Calculated properties

| compound | symmetry | system | method | remark | surface energy [J/m²] | experimental value |
|---|---|---|---|---|---|---|
| titanium(II) oxide(101̄0) surface | P6̄2m | 7.1 Å slab | DFT-LDA | - | 2.38 | - |
| ordered InP₀.₅As₀.₅(112̄0) surface | R3̄m | 7.8 Å slab | DFT-LDA | doubtful: it includes the strain energy of another functional's geometry | 0.77 | - |
| chalcopyrite LiInTe2 | I-42d | (110) surface, 9.2 Å film | PET-OMat-S (machine-learned potential) | - | 0.28 | - |
| Au₄Ag(101̄1) surface | R3̄m | 5.0 Å slab | GGA-PBE | - | 0.81 | - |
| rhombohedral trinickel disulphide(0001) surface | - | 7.0 Å slab | r²SCAN | doubtful: it includes the strain energy of another functional's geometry | 1.43 | - |
| Mo₃Sn(0001) surface | P6₃/mmc | 4.7 Å slab | PET-OMat-S (machine-learned potential) | - | 1.52 | - |
| CuAl(112̄0) surface | R3̄m | 6.9 Å slab | r²SCAN | - | 1.25 | - |
| tetragonal silicon(IV) sulfide(110) surface | - | 5.7 Å slab | DFT-LDA | - | 0.83 | - |
| dhcp cobalt metal(0001) surface | P6₃/mmc | 6.0 Å slab | MACE-MPA-0 (machine-learned potential) | - | 2.25 | Co (Fm-3m): mean surface energy = 2.282 J/m² (high temperature, near melting point) |
| PbCdSSe(101̄0) surface | P6₃mc | 3.6 Å slab | PET-OMat-S (machine-learned potential) | - | 0.22 | - |
| CdSiCS | P3m1 | (11-20) surface, 6.7 Å film | GGA-PBEsol | - | 0.57 | - |
| NiFe(101̄0) surface | R3̄m | 5.0 Å slab | GGA-PBEsol | - | 2.66 | - |